DFT results

clean Cu(111), P atom (bonded to O and 3 Cl) of intact adsorbed POCl3, adsorbed at a surface density of 1.14 × 10¹⁴ per cm² by PBEsol ΔSCF on r2SCAN+rVV10 geometries (remark: not checked against measurements; at best metastable, as a reacted form is lower) → ΔBE(P 2p3/2) vs. P bonded to O and 3 Cl in POCl$_{3}$(g) (adsorbate-free surface work function added) -2.41 eV
surface-hydroxylated m-HfO$_{2}$($\bar{1}$11) (2.3 OH_t and 2.3 OH_br per nm²), P atom (in Cl2P; bonded to 2 Cl, and to O of the surface) of reacted PCl3 (split into Cl2P (on Hf and O) and Cl (on Hf)), adsorbed at a surface density of 0.76 × 10¹⁴ per cm² by HSE06 ΔSCF on r2SCAN+rVV10 geometries (remark: not checked against measurements; other products may be lower) → E$_{B}$(P 2p3/2) − E$_{B}$(P 2p3/2 of P bonded to 3 Cl in gas-phase PCl$_{3}$) -1.90 eV